Computed values

r2SCAN+rVV10 run on CsHS2O7 in P-1 finished: crystal density = 3.10 g/cm3, E_hull (compound itself excluded from the hull) = -12 meV atom⁻¹, cohesive energy of the solid = 4.22 eV atom⁻¹
DFT (r2SCAN) run on Ni2Mn in I4_1/amd finished: elastic shear modulus = 85 GPa, modulus of elasticity in tension = 220 GPa
diffusion Monte Carlo on cohesion (with LDA's fixed nodes, against r2SCAN+rVV10) run on Sc2Ba2O5 in Pbam finished: ΔE_coh (DMC − DFT) = -0.25 eV atom⁻¹
DFT (r2SCAN) run on ordered Hf0.75Zr0.25C in Pm-3m finished: ε at σ_max in tension = 20 %, σ_ideal for tension along a cube edge = 33.1 GPa
DFT (r2SCAN) run on Ti3C2S in P6_3/mmc finished: crystal density = 4.73 g/cm3, E_hull (compound itself excluded from the hull) = -1 meV atom⁻¹, cohesive energy of the solid = 6.65 eV atom⁻¹, DOS at the Fermi level = 0.22 per eV per atom
hybrid DFT (HSE06) run on Li3Ni4SbO8 in C2/m finished: computed minimum vertical gap between the valence and conduction bands = 3.39 eV, crystal density = 5.65 g/cm3, E_hull (compound itself excluded from the hull) = 36 meV atom⁻¹
G0W0@HSE06 with spin-orbit coupling run on TlSe-type InGaTe2 in I4/mcm finished: signed inversion gap at the G0W0 level (negative when bands are inverted) = 1.56 eV, classification margin from one-shot GW = 1.56 eV
DFT (r2SCAN) run on NbTa2Ti2C5 in C2/m finished: elastic shear modulus = 223 GPa, modulus of elasticity in tension = 538 GPa
DFT (r2SCAN) run on Au2Y(110) surface in I4/mmm finished: surface formation energy = 1.0 J m⁻²
DFT (r2SCAN) run on MnNb2B2 in P4/mbm finished: largest atomic magnetic moment = 2.33 μ_B, magnetization = 0.00 T, magnitude of the spin polarisation of the Fermi-level density of states = 0.00 %, energetic preference for ferromagnetism over the lowest-lying alternative ordering = -14 meV per magnetic atom
r2SCAN+rVV10 run on As4S4 (tetraarsenic tetrasulfide) in C2/c finished: computed band gap = 1.9 eV [observed: As4S4 (realgar, P21/c): band gap = 2.5 eV]
DFT (r2SCAN) run on Ga4Mn3(11-3) surface in C2/m finished: surface formation energy = 1.1 J m⁻²
DFT (r2SCAN) run on NdFe6Ga6 in Immm finished: average volume per atom = 15 Å³/atom
DFT (r2SCAN) run on TiLa2N3 in C2/c finished: crystal density = 6.34 g/cm3, E_hull (compound itself excluded from the hull) = 23 meV atom⁻¹, cohesive energy of the solid = 6.13 eV atom⁻¹, DOS at the Fermi level = 0.36 per eV per atom
DFT (r2SCAN) run on L12 Ni3Fe(111) surface in Pm-3m finished: surface formation energy = 2.3 J m⁻²
DFT (r2SCAN) run on MgCsH3 in R-3m finished: average H2 desorption energy for complete release = 1.12 eV per molecule, maximum mass loss as H2 = 1.89 %
r2SCAN+rVV10 run on CaNa2I4 in Cmmm finished: formation energy from the elements = -1.6 eV atom⁻¹
DFT-PBEsol run on HfZrC in C2/m, (31-1) surface finished: surface formation energy = 2.0 J m⁻²
DFT (r2SCAN) run on Cu2SiSe3 in Cc finished: bulk modulus K = 72 GPa
r2SCAN+rVV10 run on ordered Hg0.5Zn0.5Te0.25Se0.75 in C2 finished: computed minimum vertical gap between the valence and conduction bands = 0.41 eV
diffusion Monte Carlo on cohesion (with LDA's fixed nodes, against r2SCAN) run on ordered BeSe0.5S0.5 in R3m finished: ΔE_coh (DMC − DFT) = -0.18 eV atom⁻¹
DFT (r2SCAN) run on Zr3S in P4_2/n finished: formation energy from the elements = -0.9 eV atom⁻¹
DFT (r2SCAN) run on YGG (yttrium gallium garnet) finished: formation energy from the elements = -2.8 eV atom⁻¹
DFT (r2SCAN) run on ZrTi3N4 in Cmmm finished: average volume per atom = 10 Å³/atom